Computed values

- TiVSiGe (Pm), +1.6% biaxial strain in the (010) plane: DFT (r2SCAN) calculated band gap 0.00 eV
- VSSe (P3m1, No. 156): PBE+D3(BJ) volume 17.4 Å³/atom
- GeSb (Fm-3m): DFT (LDA) density of states at the Fermi level 0.496 states/eV per atom, mean Fermi velocity 14.45 10⁵ m/s
- InGaAs2 (P3m1), -1.5% biaxial strain in the (0001) plane: PET-OMat-S (machine-learned potential) volume 26.1 Å³/atom
- Ga$_3$Al$_3$AsP$_5$ (P1, No. 1), at 0.5 GPa: DFT-PBE lattice constant a 5.533 Å, lattice constant b 6.772 Å, lattice constant c 7.823 Å, density 3.400 g/cm³, mean distance to the nearest neighbour 2.384 Å, shortest distance from Al to its first shell of neighbours 2.375 Å
- Sn$_2$CGe (R3m, No. 160): DFT-PBE (remark: doubtful) mean Fermi velocity 4.358 10⁵ m/s
- MgCoO$_2$ (Pmn2$_1$, No. 31), +1% equibiaxial strain in (010): AM05 largest spin moment on one atom 2.492 μB
- Ti2RuAl3 (I-4m2): DFT-PBEsol lattice constant a 4.024 Å, lattice constant c 22.66 Å, density 5.026 g/cm³, mean distance to the nearest neighbour 2.665 Å, shortest distance from Al to its first shell of neighbours 2.581 Å, longest distance from Al to its first shell of neighbours 2.916 Å
- Zn$_3$WS$_6$ (Fm-3m, No. 225): PET-OMat-S (machine-learned potential) (remark: without LO-TO splitting) top optical phonon 444 cm-1
- MnFePtPd (P4mm, No. 99), lattice parameters set to MnFePtNi values: DFT-PBE net moment 1.89 μB/atom
- CeLaRu4 (F-43m), at 4 GPa: DFT-PBEsol lattice constant a 7.470 Å, density 10.89 g/cm³, mean distance to the nearest neighbour 2.790 Å, shortest distance from Ru to its first shell of neighbours 2.636 Å, longest distance from Ru to its first shell of neighbours 2.645 Å, change in volume -2.164 %
- Ruddlesden-Popper Sr2ZrO4 (I4/mmm), +0.5% uniaxial strain along [110]: DFT-PBEsol energy relative to the unstrained cell 0.164 meV/atom, uniaxial stress, positive in tension 0.768 GPa
- Sb$_2$S$_2$Te (I4$_1$md, No. 109): MACE-MPA-0 (machine-learned potential) (remark: doubtful: it relaxed to a cell whose proportions differ from the given one's by over 8%) energy of formation -0.09 eV/atom
- ScGaAl$_2$N$_4$ (P4mm, No. 99): DFT-PBEsol calculated smallest direct gap 0.707 eV
- TaVWC$_2$ (R3m, No. 160), lattice parameters set to HfVWC$_2$ values: DFT-PBEsol resistivity times mean free path, ρλ (along c) 6.747 10⁻¹⁶ Ω m²
- NaLiTaVO$_6$ (R3, No. 146), +2.4% biaxial strain parallel to (11-20), zero out-of-plane strain: DFT-PBE (remark: doubtful) mean electron mass 1.88 m_e